Computed values

We ran HSE06 on r2SCAN geometries on an O atom (bonded to 3 In; 3.56 Å from the defect) at interstitial H (charge -1; as a hydroxyl; nearest metals Zn at 2.5 Å, Zn at 2.6 Å, Zn at 2.6 Å, Zn at 2.6 Å and In at 2.7 Å) in amorphous In-Ga-Zn oxide (In:Ga:Zn = 1:1:2) (remark: such values missed their lab check; a learned potential made the glass; it may ionize in a larger cell; metals trap two of the electrons, and in HSE06 such forms are almost never as stable as charge +1; includes a lasting rearrangement of the glass) and found that its ¹⁷O C_Q is 4.92 MHz.
We ran LAK on r2SCAN geometries on an O atom (bonded to 3 Ga at 1.84 to 1.99 Å) (the lower in coupling of 2 such) in amorphous Ga-Zn-O with Ga:Zn = 5:1 (defect-free, melt-quenched sample 5) (remark: such values missed their lab check; a learned potential made the glass) and found that its ¹⁷O C_Q is 3.59 MHz.